Calculated properties

W4MoCr5 (P4/mmm) was studied in r²SCAN, where its states at the Fermi level per eV per atom of its element (W 5d) equals 0.19, its states at the Fermi level per eV per atom of its element (Mo 4d) equals 0.24 and its states at the Fermi level per eV per atom of its element (Cr 3d) equals 0.58. Within r²SCAN, NdNiC2 (Amm2) is found to have a states at the Fermi level per eV per atom of its element (Nd 5d) of 0.69, a states at the Fermi level per eV per atom of its element (Ni 3d) of 0.37 and a states at the Fermi level per eV per atom of its element (C 2p) of 0.18.